DFT results

LAK predicts that a (110)-oriented surface of tetragonal C1 Ge1 Si2 (I-42d, no. 122) (5.3 Å film) (remark: doubtful: it includes the strain energy of another functional's geometry) has a surface energy γ of 1.42 J/m².
PBEsol gives a (010)-oriented surface of monoclinic Cu1 In1 S1 Se1 (Cc, no. 9) (11.9 Å film) a surface energy γ of 0.44 J/m².
PET-OMat-S (machine-learned potential) gives a (11-20)-oriented surface of rhombohedral Co1 Ni1 Si4 (R-3m, no. 166) (5.7 Å film) a surface energy γ of 1.52 J/m².
r²SCAN gives a (010)-oriented surface of monoclinic ordered Hf0.75Zr0.25N (C2/m, no. 12) (4.8 Å film) a surface energy γ of 3.02 J/m².
WC predicts that a (110)-oriented surface of zinc-blende gallium mononitride (9.7 Å film) (remark: doubtful: it includes the strain energy of another functional's geometry) has a surface energy γ of 2.01 J/m².
PBEsol predicts that the (110) surface of Cu3Zn (Pmmm) (4.2 Å film) has a surface energy γ of 1.37 J/m².
PBE gives a (100)-oriented surface of FeB-type hafnium monosilicide (Pnma, no. 62) (6.8 Å film) (remark: doubtful: it includes the strain energy of another functional's geometry) a surface energy γ of 2.43 J/m².
PBEsol predicts that a (100)-oriented surface of monoclinic ordered RuGe0.5Si0.5 (P21, no. 4) (4.8 Å film) has a surface energy γ of 1.97 J/m².
RPBE gives a (001)-oriented surface of monoclinic Al4 Ni3 (C2/m, no. 12) (12.4 Å film) (remark: doubtful: it includes the strain energy of another functional's geometry) a surface energy γ of 2.05 J/m².
PBEsol predicts that the (100) surface of Sr2HfTiO6 (I4/m) (8.4 Å film) has a surface energy γ of 1.21 J/m².
PBE predicts that a (110)-oriented surface of tetragonal Cd1 Hf1 (P4/nmm, no. 129) (8.6 Å film) (remark: doubtful: it includes the strain energy of another functional's geometry) has a surface energy γ of 1.37 J/m².
PBE predicts that a (010)-oriented surface of monoclinic ordered Hf0.5Zr0.5O2 (Pc, no. 7) (15.7 Å film) (remark: doubtful: it includes the strain energy of another functional's geometry) has a surface energy γ of 1.23 J/m².